Simulation summary

At the LDA level, beta-Zr$_2$N$_2$S (strained +0.75% in shear between [1-100] and [11-20]) shows a static permittivity of 22. At the PBEsol level, spinel zinc indate (remark: doubtful) shows a hole mass (harmonic mean over directions) of 1.579 m_e.